[LDA] Fe5Ga (space group C2/m), uniaxially strained by +0.8% along [010]: net magnetic moment μ = 1.9 Bohr magnetons per atom
[PBEsol] PdNiAgSn (space group I-4m2), on the lattice of PdNiCuSn: net magnetic moment μ = 0.0 Bohr magnetons per atom